Within DFT-HSE06, interstitial W in monoclinic HfO2 (space group P21/c) (net spin 1 μB at charge +1 and 0 μB at charge 0) (remark: the spin is unsure) is found to have a ΔQ in the one-dimensional configuration coordinate diagram (+1/0) of 2.78 amu^½ Å and a largest atomic displacement between the +1 and 0 charge states of 0.16 angstrom.
Within DD-r²SCAN, the calcium–vacancy complex (Ca(Ga)–V(Ga)) in wurtzite gallium nitride (total magnetic moment 2 μB for q = -2 and 1 μB for q = -3) (remark: one charge is never the lowest (negative U); the pair isn't bound at some charges) is found to have a ΔQ in the one-dimensional configuration coordinate diagram (-2/-3) of 1.71 amu^½ Å and a largest atomic displacement between the -2 and -3 charge states of 0.11 angstrom.
A tin dopant on a zirconium site (Sn(Zr)) in baddeleyite (zirconia) (total magnetic moment 0 μB for q = 0 and 1 μB for q = -1) was studied in HISS (remark: one charge is never the lowest (negative U)), where its ΔQ in the one-dimensional configuration coordinate diagram (0/-1) equals 2.18 amu^½ Å and its largest atomic displacement between the 0 and -1 charge states equals 0.24 angstrom.
Within DFT-r2SCAN, a hafnium dopant on an aluminum site (Hf(Al)) in theta-alumina (space group C2/m, no. 12) (Al site with 6 O ligands, mean bond length 1.93 Å, net spin moment 1 μB when the charge is 0 and 0 μB when it is -1) is found to have a ΔQ in the one-dimensional configuration coordinate diagram (0/-1) of 2.49 amu^½ Å and a largest atomic displacement between the 0 and -1 charge states of 0.28 angstrom.